First-principles data

- ScMnP in P-62m, No. 189: r2SCAN N(EF) 0.32 per eV per atom
- CoPt6Cu in Fm-3m, No. 225: r2SCAN elastic tensor component C11 329 GPa, elastic tensor component C12 203 GPa, elastic tensor component C44 110 GPa
- Na2UO2Se2 in C2/m, No. 12: r2SCAN shifted to the HSE06 gap n(589 nm) at 21° from the a axis 2.25, n(589 nm) at 12° from c 3.44, refractive index n along [010] at λ = 589 nm 4.26
- Li2Ag3OsO6 in C2/m, No. 12: r2SCAN mean Os spin magnetic moment including the spin polarization it induces 0.72 μB
- CaZn4Si3 in P4/mmm, No. 123: r2SCAN interband ε2 at 3 eV 27, interband ε2 at 5 eV 6.8
- HoAuGe in P63mc: r2SCAN ħω_p 1.18 eV, square root of the mean-square Fermi velocity 3.07 ×10⁵ m/s, product of resistivity and mean free path 155 ×10⁻¹⁶ Ω m², minimum plasma frequency 0.81 eV, maximum plasma energy ħω_p 1.32 eV, product of bulk resistivity and mean free path (ρ0λ) along the optimal axis 127 ×10⁻¹⁶ Ω m²
- KFeP2O7 (potassium iron(III) pyrophosphate) in P2_1/c, No. 14: r2SCAN+U average Bader volume per K atom 20.0 Å³, average Bader volume per Fe atom 7.5 Å³, average Bader volume per P atom 2.8 Å³, average Bader volume per O atom 15.7 Å³
- CaLaPd2Cu2 in P-3m1, No. 164: r2SCAN interband ε2 at 3 eV 12, interband ε2 at 5 eV 5.7
- Ba2MnN3 in Cmce, No. 64: r2SCAN average Bader volume per Ba atom 24.7 Å³, average Bader volume per Mn atom 8.4 Å³, average Bader volume per N atom 16.4 Å³
- AgCdBr4 in P2/m, No. 10: r2SCAN+rVV10 4d orbital population per Ag atom (occupied states) 9.6, occupied Ag 4d band center relative to the valence band maximum -3.32 eV, 4d orbital population per Cd atom (occupied states) 10, occupied Cd 4d band center relative to the valence band maximum -7.44 eV, 4p orbital population per Br atom (occupied states) 5.5, occupied Br 4p band center relative to the valence band maximum -2.02 eV
- Er2RhSi3 in P6_3/mmc, No. 194: r2SCAN reflectivity (450 nm) 46 %, reflectivity (550 nm) 50 %, reflectivity (633 nm) 52 %, reflectivity (650 nm) 52 %
- Sr2Pd3AuSi4 in P-4m2, No. 115: r2SCAN ΔHf -0.70 eV per atom
- Sn5Se4S in C2/m: r2SCAN+rVV10 elastic tensor component C11 85.7 GPa, elastic tensor component C12 50.8 GPa, elastic tensor component C13 33.0 GPa, elastic tensor component C22 98.7 GPa, elastic tensor component C23 20.6 GPa, elastic tensor component C33 114 GPa
- ScPt6Cu in P4/mmm, No. 123: r2SCAN ħω_p 5.41 eV, square root of the mean-square Fermi velocity 4.20 ×10⁵ m/s, product of resistivity and mean free path 7.76 ×10⁻¹⁶ Ω m², minimum plasma frequency 5.15 eV, maximum plasma energy ħω_p 5.53 eV, product of bulk resistivity and mean free path (ρ0λ) along the optimal axis 7.52 ×10⁻¹⁶ Ω m²
- CaHfO3 (calcium hafnate) in R-3c, No. 167: r2SCAN shifted to the HSE06 gap optical absorption edge at 1 μm⁻¹ (direct transitions only) 6.20 eV, calculated absorption onset energy minus bandgap 0.34 eV, optical absorption edge at 10 μm⁻¹ (direct transitions only) 6.50 eV, α at 589 nm (direct transitions only) 0.00 per μm, ideal solar conversion efficiency of a 0.5 micron thick PV cell without phonon-assisted absorption 0.0 %
- Zr2Co2Zn in Immm, No. 71: r2SCAN calculated Eg 0.00 eV
- TbRuGa3 in Pm-3m, No. 221: r2SCAN σ_abs/V for a small spherical nanoparticle in water at λ = 400–700 nm 13 μm²/μm³, σ_abs/V for a small spherical nanoparticle in water at λ = 700–1350 nm 4.4 μm²/μm³
- Ba2Cu6P3 in P-62m, No. 189: r2SCAN ⟨q_Bader⟩(Ba) 1.36 e, ⟨q_Bader⟩(Cu) 0.08 e, ⟨q_Bader⟩(P) -1.08 e
- Ba2Au4Ga3Al in P-4m2: r2SCAN average Bader volume per Ba atom 25.4 Å³, average Bader volume per Au atom 28.4 Å³, average Bader volume per Ga atom 17.3 Å³, average Bader volume per Al atom 11.5 Å³
- Tl2CoF4 in C2/m, No. 12: r2SCAN+U mean Co spin magnetic moment including the spin polarization it induces 3 μB
- Cd2MnNpO6 in R-3: HSE06 calculated min. direct gap 2.07 eV
- CaZnCoF6 in P-31c, No. 163: r2SCAN+U hydrostatic pressure coefficient of the energy gap -5.9 meV/GPa, calculated bandgap volume deformation potential αV 0.48 eV, calculated aV (lowest direct gap) 0.52 eV, log-log slope of magnetic moment versus volume -0.01, bulk modulus (K) 81.5 GPa
- Cu(NH3)2Br in C2/c, No. 15: r2SCAN+rVV10 nearest-neighbour N–H distance 1.02 angstrom, nearest-neighbour Cu–N distance 1.89 angstrom, nearest-neighbour H–Br distance 2.44 angstrom
- Cr5Rh6Sb in C2/m, No. 12: r2SCAN ⟨q_Bader⟩(Cr) 0.85 e, ⟨q_Bader⟩(Rh) -0.76 e, ⟨q_Bader⟩(Sb) 0.32 e
- C20H20N6NiO10 in P-1: r2SCAN+rVV10 EFG Vzz (Ni) -9.21 ×10²¹ V/m², EFG asymmetry (Ni) 0.35, Ni NQCC (absolute value) 36.1 MHz, highest NQR transition frequency for Ni 18.4 MHz
- ThPd2Ge2 in I4/mmm, No. 139: r2SCAN Pd NQCC (absolute value) 10.2 MHz, highest NQR transition frequency for Pd 3.06 MHz, EFG Vzz (Ge) 5.59 ×10²¹ V/m², EFG asymmetry (Ge) 0.00, Ge NQCC (absolute value) 26.5 MHz, highest NQR transition frequency for Ge 4.42 MHz
- Cu2CoF6 in P-1: r2SCAN+U net magnetization 0.00 Bohr magnetons per atom
- HfCuGeAs in P4/nmm, No. 129: r2SCAN 5d orbital population per Hf atom (occupied states) 3.2, occupied Hf 5d band centre relative to EF -3.46 eV, 3d orbital population per Cu atom (occupied states) 9.7, occupied Cu 3d band centre relative to EF -3.82 eV, 4s orbital population per Ge atom (occupied states) 1.3, occupied Ge 4s band centre relative to EF -9.19 eV
- Ca4PrO(BO3)3 (praseodymium calcium oxyborate) in Cm, No. 8: HSE06 (remark: 4f levels left out) calculated min. direct gap 6.08 eV
- In4Se5S in C2/m: r2SCAN+rVV10 average Bader volume per In atom 16.7 Å³, average Bader volume per Se atom 31.9 Å³, average Bader volume per S atom 24.6 Å³
- ScPO4 (scandium phosphate) in Cmcm, No. 63: r2SCAN elastic tensor component C11 279 GPa, elastic tensor component C12 69.9 GPa, elastic tensor component C13 82.4 GPa, elastic tensor component C22 138 GPa, elastic tensor component C23 47.2 GPa, elastic tensor component C33 162 GPa
- Y6CoSe5 in C2/m, No. 12: r2SCAN ΔHf -1.75 eV per atom